DFT results

According to r2SCAN, La2Zn5Ge (space group Cmcm) has a 4s orbital population per Ge atom (occupied states) of 1.5, a barycentre of the filled part of the Ge 4s band referenced to the Fermi energy of -8.38 eV, a 4p orbital population per Ge atom (occupied states) of 3.5 and a barycentre of the filled part of the Ge 4p band referenced to the Fermi energy of -2.13 eV. At the r2SCAN+U+rVV10 level, orthorhombic Rb2LiMnCl5 (space group Cmc2_1) shows a 4p orbital population per Rb atom (occupied states) of 6.0, a VBM-referenced center of mass of the occupied Rb 4p partial DOS of -8.83 eV, a 3d orbital population per Mn atom (occupied states) of 5.2, a VBM-referenced center of mass of the occupied Mn 3d partial DOS of -2.79 eV, a 3p orbital population per Cl atom (occupied states) of 5.7 and a VBM-referenced center of mass of the occupied Cl 3p partial DOS of -1.76 eV.